Calculated properties

Within r2SCAN meta-GGA, RbScHgBr6 (space group P312) is found to have a formation energy of -1.62 eV per atom.
Within MS1, Ta3NbN5 (space group #8) (remark: doubtful: it includes the strain energy of another functional's geometry) is found to have a formation energy of -1.03 eV per atom.